Simulation summary

FeGeF₆ (space group R3̄) by DFT-PBEsol => elastic stiffness coefficient c13 26.30 GPa, elastic stiffness coefficient c33 87.49 GPa, elastic stiffness coefficient c44 44.51 GPa, largest local spin magnetic moment μ_spin 3.541 μB, Poisson's ratio (Hill) 0.151, longitudinal sound velocity vl (polycrystalline) 3.964 km s⁻¹
HfRh₂Cu (space group P4/mmm) by DFT-PBEsol => elastic stiffness coefficient c13 184.1 GPa, elastic stiffness coefficient c33 295.4 GPa, elastic stiffness coefficient c44 120.8 GPa, Poisson's ratio (Hill) 0.309, longitudinal sound velocity vl (polycrystalline) 5.125 km s⁻¹, vt (polycrystal) 2.692 km s⁻¹
Ti₂GaC (space group R3̄m) by DFT-PBEsol => elastic stiffness coefficient c13 68.98 GPa, elastic stiffness coefficient c33 273.1 GPa, elastic stiffness coefficient c44 87.12 GPa, isotropically averaged Drude plasma energy 3.900 eV, ħω_p,ab 4.428 eV, c-axis Drude plasma frequency 2.534 eV
ScYS₃ (space group R3c) by DFT-PBEsol => elastic stiffness coefficient c13 58.14 GPa, elastic stiffness coefficient c33 101.6 GPa, elastic stiffness coefficient c44 36.19 GPa, Poisson's ratio (Hill) 0.339, longitudinal sound velocity vl (polycrystalline) 5.860 km s⁻¹, vt (polycrystal) 2.890 km s⁻¹
NbCoNiSi₂ (space group I4̄m2) by DFT-PBEsol => elastic stiffness coefficient c13 154.0 GPa, elastic stiffness coefficient c33 367.5 GPa, elastic stiffness coefficient c44 99.07 GPa, largest local spin magnetic moment μ_spin 0.153 μB, Poisson's ratio (Hill) 0.298, longitudinal sound velocity vl (polycrystalline) 7.029 km s⁻¹
CuCNSe (space group R3m) by DFT-r2SCAN => elastic stiffness coefficient c13 29.57 GPa, elastic stiffness coefficient c33 181.3 GPa, elastic stiffness coefficient c44 7.32 GPa, Poisson's ratio (Hill) 0.360, longitudinal sound velocity vl (polycrystalline) 4.210 km s⁻¹, vt (polycrystal) 1.969 km s⁻¹
CuPt₂Zn (space group I4̄m2) by DFT-PBEsol => elastic stiffness coefficient c13 189.2 GPa, elastic stiffness coefficient c33 264.9 GPa, elastic stiffness coefficient c44 58.61 GPa, isotropically averaged Drude plasma energy 5.295 eV, ħω_p,ab 5.141 eV, c-axis Drude plasma frequency 5.591 eV
Na2ZnSiSe4 (space group I-42m) by DFT-PBEsol => elastic stiffness coefficient c13 13.23 GPa, elastic stiffness coefficient c33 95.93 GPa, elastic stiffness coefficient c44 14.61 GPa, Poisson's ratio (Hill) 0.291
Ba₂Eu₂InGa₃Al₄ (space group I4mm) by DFT-r2SCAN => elastic stiffness coefficient c13 23.02 GPa, elastic stiffness coefficient c33 39.29 GPa, elastic stiffness coefficient c44 22.03 GPa, largest local spin magnetic moment μ_spin 6.942 μB, Poisson's ratio (Hill) 0.212, longitudinal sound velocity vl (polycrystalline) 3.526 km s⁻¹
MgAgInSn (space group P3m1) by DFT-PBEsol => elastic stiffness coefficient c13 29.68 GPa, elastic stiffness coefficient c33 121.6 GPa, elastic stiffness coefficient c44 23.35 GPa, isotropically averaged Drude plasma energy 5.574 eV, ħω_p,ab 5.681 eV, c-axis Drude plasma frequency 5.353 eV
CaAg2Se2 (space group P-3m1) by DFT-PBEsol => elastic stiffness coefficient c13 42.53 GPa, elastic stiffness coefficient c33 89.50 GPa, elastic stiffness coefficient c44 25.54 GPa, Poisson's ratio (Hill) 0.324, longitudinal sound velocity vl (polycrystalline) 3.879 km s⁻¹, vt (polycrystal) 1.978 km s⁻¹
Zr₂VAl₃ (space group R3̄m) by DFT-HSE06 => elastic stiffness coefficient c13 56.91 GPa, elastic stiffness coefficient c33 239.8 GPa, elastic stiffness coefficient c44 104.9 GPa, largest local spin magnetic moment μ_spin 2.015 μB, Poisson's ratio (Hill) 0.173, longitudinal sound velocity vl (polycrystalline) 7.075 km s⁻¹